First-principles data

[r2SCAN-L] orthorhombic Cu3TeF8 in No. 21: N(E) within ~0.4 eV of EF = 0.413 states/eV per atom, electron spin polarization in an energy window around EF = -82.41 %, highest spin moment of any atom = 0.317 Bohr magnetons
[MS0] trigonal NbSeS in No. 164, P-3m1 atomic arrangement with 12% mixed pairs: N(E) within ~0.4 eV of EF = 0.513 states/eV per atom